First-principles data

## Rb4PdS in I4_1/amd
r²SCAN+rVV10 results
average electron effective mass: 0.58 mₑ

## KTaSiO5 in Imm2, without spin polarization
r2SCAN results
E_form: -2.9 eV atom⁻¹

## Mg2ZnTeO6 in Ibca
r2SCAN results
cell volume per atom: 11 A^3/atom

## NaBeF3 in P21
HSE06 results
computed bandgap energy: 9.6 eV

## Sr2CuZnSi2 in P-6m2
r2SCAN results
net magnetic moment μ: 0.0 μ_B/atom

## Rb2Mg2HF5 in P4/mmm
r2SCAN results
E_form: -3.0 eV atom⁻¹

## LiAlGeO4 in P6_422
r²SCAN+rVV10 results
calculated density: 2.94 g cm⁻³
decomposition energy ΔEd (compound minus competing phases): 77 meV/atom
energy of cohesion: 5.45 eV atom⁻¹

## Na2ZnGeO4 in Pc
r2SCAN results
calculated density: 3.89 g cm⁻³
decomposition energy ΔEd (compound minus competing phases): -20 meV/atom
energy of cohesion: 4.25 eV atom⁻¹